First-principles data

compound & symmetry & method & result \\
\hline
InSb2Se & Cm, No. 8 & r2SCAN+rVV10 & C44 15.2 GPa; C55 22.6 GPa; C66 24.3 GPa; C15 11.2 GPa; C25 -0.1 GPa; C35 23.1 GPa \\
Cs4Y3PaS8 & R-3m & r2SCAN+rVV10 & electronic density of states N(EF) with SO coupling 0.39 per eV per atom \\
Ta2MnRu & P4/mmm, No. 123 & r2SCAN & CIE L* 80; a* value -3; yellowness (b*) -1; CIELAB chroma C* 3 \\
TlP5 & Pmc21 & HSE06 & calculated bandgap 1.73 eV \\
Y6PtSe5 & C2/m & HSE06 & calculated bandgap 0.00 eV \\
NH4YbP2O7 & P21/c, No. 14 & r2SCAN & average atomic basin volume of nitrogen from Bader analysis 15.8 Å^3; average atomic basin volume of hydrogen from Bader analysis 2.7 Å^3; average atomic basin volume of ytterbium from Bader analysis 12.4 Å^3; average atomic basin volume of phosphorus from Bader analysis 2.8 Å^3; average atomic basin volume of oxygen from Bader analysis 17.0 Å^3 \\
Pd4Al3 & R-3, No. 148 & r2SCAN & density of electronic states at εF 0.35 per eV per atom \\
Ba2Pt3AuGe4 & P-4m2, No. 115 & r2SCAN & number of electrons in occupied 4s states per Ge atom 1.6; occupied Ge 4s band centre relative to EF -8.59 eV; number of electrons in occupied 4p states per Ge atom 3.0; occupied Ge 4p band centre relative to EF -3.27 eV \\
C25H35NO4 & P1, No. 1 & r2SCAN+rVV10 shifted to the HSE06 gap & RI at 589 nm (vibration direction 19° from a) 1.61; n at 589 nm along the indicatrix axis 32° from the crystallographic c axis 1.67; refractive index for 589 nm light polarised at an angle of 37° to the b-axis 1.78 \\
Fe2IrZn & P4/mmm & r2SCAN & reflectance at 450 nm 57 %; reflectance at 550 nm 62 %; reflectance at 633 nm 66 %; reflectance at 650 nm 66 % \\
CsYSiS4 & P21, No. 4 & r2SCAN with spin–orbit coupling & VB spin splitting 9 meV; spin splitting of the conduction band 0.00 meV \\
Ba2CuAuN & P4/mmm, No. 123 & r2SCAN+rVV10 & electronic density of states N(EF) with SO coupling 0.56 per eV per atom \\